Within HSE06-D3//r2SCAN+rVV10, (3-aminopropyl)triethoxysilane adsorbed on amorphous HfO2 with 6.7 OH per nm² (coverage 0.42 per nm², intact) (remark: not checked against measurements; one small patch, and a learned potential made the glass) is found to have an energy of adsorption, negative when adsorption is favorable of -2.28 eV.

an isolated P⁰–Ti⁰ atom pair (lowest electronic state found, relative to the separate atoms) was studied in scalar-relativistic Hartree-Fock (remark: not checked against measurements), where its interaction energy ΔE_int at 1 Å equals 75.59 eV, its interaction energy ΔE_int at 1.1 Å equals 48.88 eV, its interaction energy ΔE_int at 1.2 Å equals 32.35 eV, its interaction energy ΔE_int at 1.3 Å equals 21.58 eV, its interaction energy ΔE_int at 1.4 Å equals 14.60 eV and its interaction energy ΔE_int at 1.5 Å equals 9.930 eV.

The reaction [C6H6N]* + MoOF4 → F* + [C6H6N]MoOF3 at a full inhibitor layer of aniline (bound by aniline + OH* → C6H6N* + H2O; 4.5 per nm²), less one molecule per cell, on amorphous Al2O3 surface with an OH density of 7.2 nm⁻² (1.11 nm² cell) was studied in HSE06-D3(BJ)//r2SCAN+rVV10 (remark: not checked against measurements; in the adsorbed product the ligand only bridges to the surface; its electronic state is in doubt; one patch of a glass that a learned potential made; the slab has a lower form), where its reaction energy to the adsorbed products, relative to the separated reactants equals -0.25 eV.

Within ωB97M(2)//PBE0-D3(BJ), the gas-phase reaction Zn(N(CH3)2)(C2H5) → ZnH(C2H5) + CH3NCH2 (remark: not checked against measurements) is found to have a reaction enthalpy Δ_rH at T = 298 K of 107.3 kJ mol⁻¹.

A Ga atom (bonded to 4 O at 1.76 to 1.93 Å) in reduced-density amorphous InGaZnO4 (ρ = 5.53 g cm⁻³) (defect-free, quenched sample 7) was studied in HSE06 on r2SCAN geometries (remark: such values missed their lab check; a learned potential made the glass), where its C_Q(⁷¹Ga) equals -28.6 MHz.

Within hybrid DFT (HSE06), substitutional copper on the silicon site (Cu_Si) in 3C-silicon carbide (remark: less sure for a partly filled d or f shell; this method missed its lab check) is found to have an ε(+/0) − E_v of 0.19 eV, an E_c − ε(+/0) of 2.04 eV, an ε(0/-) − E_v of 1.37 eV and an E_c − ε(0/-) of 0.85 eV.

substitutional Ge_(1−x)P_x (Fd-3m, x = 3.12%, [P] = 1.4×10²¹ cm⁻³) (periodic array of neutral dopants, at the undoped r2SCAN lattice, no spin-orbit coupling, conduction band edge taken at L) was studied in DFT (r2SCAN) (remark: the same calculation in HSE06 missed its lab check), where its ΔE_BM (pristine host, rigid-band model, equal electron density) equals 0.639 eV, its Drude effective mass of the dopant-free host with as many conduction electrons, modelled with rigid bands equals 0.202 mₑ and its unscreened Drude plasma frequency of the pure host with equivalent rigid-band electron doping equals 3.05 eV.

Within CCSD(T)//ωB97X-D3(BJ), gaseous BF3(NH3) (name: amminetrifluoroboron) (remark: not checked against measurements) is found to have a vertical ionization potential of 13.70 eV and an adiabatic ionization energy (cation is a weakly bound complex of fragments) of 10.63 eV.

Within r2SCAN+rVV10, the reaction Cl(g) → Cl(surface) on W(110) slab, initially bare, with Cl surface coverage of 7.1 atoms per square nanometre (0.85 nm² cell) (remark: this method missed its lab check) is found to have a mean energy of reaction for building up this coverage from zero of -4.24 eV.

the reaction MoCp(CO)2(NO)* → Mo(cyclo[CCHCHCHCH])(CO)2(NO)* + H* on Mo(111) was studied in r2SCAN+rVV10//rev-vdW-DF2 (remark: the same calculation in rev-vdW-DF2 missed its lab check; the barrier may be too low, as DFT didn't follow the whole path; it probably has a faster way to split), where its forward barrier E_a,fwd, referenced to the adsorbed reactant equals 1.12 eV and its apparent activation energy relative to the gas-phase reactant equals -5.11 eV.

Within ωB97M-V/C-PCM//B3LYP-D4, the aqueous cleavage of the B-N bond of B(OH)2-NHBH2 (a cluster model of boron nitride) by HF2⁻ (3 further explicit waters, etchant at 1 mol/L, associative path) (remark: this method missed its lab check; in ωB97M-V/SMD it lies below a neighboring minimum, so is no barrier from that side) is found to have a ΔG(separated reactants → B-N cleavage TS3) at 25 °C of 60.1 kJ mol⁻¹.

Within PBEsol on rescaled r2SCAN geometries, C bound to the Al vacancy in trinickel aluminide [Pm-3m] (C next to 6 Ni, including the vacancy's formation, C taken from CH4 with release of H2, removed Al referred to the pure element) (remark: not checked against measurements; run without spin, though r2SCAN would give the crystal moments) is found to have an energy of solution ΔE_sol (ZPE not included) of 4.56 eV and a solution energy including r2SCAN zero-point energy of 4.03 eV.

Within r2SCAN ΔSCF, an O atom (neighbours Ga at 1.84 Å (which has 4 O), Ga at 1.86 Å (4 O), Ga at 2.03 Å (5 O); 2.8 Å from the defect) at interstitial H (charge -1; as H on metal; nearest metals Ga at 1.6 Å, Zn at 1.8 Å, Ga at 2.9 Å, Ga at 3.2 Å and Zn at 3.2 Å) in amorphous Ga-Zn mixed oxide with a molar Ga-to-Zn ratio of 2:1 (remark: not checked against measurements; a learned potential made the glass; usually not the lowest form at this charge; includes a lasting rearrangement of the glass; without the cell's charged background, about 0.2 eV higher per unit of positive charge) is found to have a ΔBE(O 1s) relative to the O mean in the defect-free film of 0.22 eV.

the Si-terminated (112) slab of tetragonal WSi2 with W substituted at one Si site 0.5 Å below the surface was studied in BEEF-vdW on rescaled rev-vdW-DF2 geometries (remark: the same calculation in rev-vdW-DF2 missed its lab check on pure metals), where its substitution energy of W for Si relative to bulk W and bulk Si equals 2.03 eV and its segregation energy relative to the equivalent site 4.4 Å below the surface (negative if this site is favored) equals -0.30 eV.

The reaction N-H* + Hf(NEtMe)4 → N-Hf(NEtMe)3* + HNEtMe (Hf(NEtMe)4 = tetrakis(ethylmethylamido)hafnium) at a full inhibitor layer of acetic acid (bound by AcOH + NH2* → C2H3O2* + NH3; 4.3 per nm²) on amorphous Si3N4 film surface with NH2 and NH site densities of 4.3 and 4.3 nm⁻², respectively (1.16 nm² cell) was studied in HSE06-D3(BJ)//r2SCAN+rVV10 (remark: not checked against measurements; its edge-sharing tetrahedra may be unusually reactive; one patch of a glass that a learned potential made; the slab has a lower form), where its E_TS − E(separated reactants) equals 0.98 eV, its inhibitor-induced shift in transition-state energy (inhibited minus uninhibited surface, each at its best site) equals 1.88 eV, its reaction energy to the adsorbed products, relative to the separated reactants equals 0.58 eV and its ΔE_rxn (separated reactants → separated products) equals -0.34 eV.

Within r2SCAN-D4//ωB97X-D3(BJ), the gas-phase ligand-exchange reaction WF6 + SiH2Cl2 → WClF5 + SiH2ClF (remark: not checked against measurements) is found to have an enthalpy change of the reaction at 298 K of -6.6 kJ mol⁻¹.